Within r²SCAN+rVV10, Cm ScAl₃N₄(010) grown on Fm3̄m Ag(111) (remark: this method missed its lab check) is found to have a static permittivity of the film along the normal of 9.17.
Within HSE, I-42d CuInS2(110) on F-43m SiGe(110) (remark: not checked against measurements) is found to have a valence offset (film less substrate) of -0.94 eV and a conduction offset (film less substrate) of -0.77 eV.
Within r²SCAN with HSE06 band edges, the crystalline Cr₃Al–amorphous Al₂O₃ interface, with 2 interfacial O atoms per nm² (remark: a learned potential made the glass; doubtful) is found to have a hole barrier of 4.255 eV.
Within r²SCAN+rVV10 with HSE06 band edges, R3̄m MgCN₂(011̄2) on I4₁/a CaWO₄(001) is found to have a valence offset (film less substrate) of 2.54 eV and a conduction offset (film less substrate) of 1.99 eV.